DFT results

Ir(EtCp)(CO)2/purge/H₂O/purge cycle for thermal ALD of Ir on Ir(111), doses: 10 Pa for 2 s then 100 Pa for 10 s, with 5 s purges / a mean-field microkinetic model on r2SCAN+rVV10//rev-vdW-DF2 (worse than guessing on published processes) (remark: this model missed its lab check; the precursor already loosens a ligand as it lands; the model has no sink for the precursor's carbon, so any that stays limits growth; self-limited growth; may be a numerical spike) / net Ir growth per cycle (400 °C) 17 atoms/nm²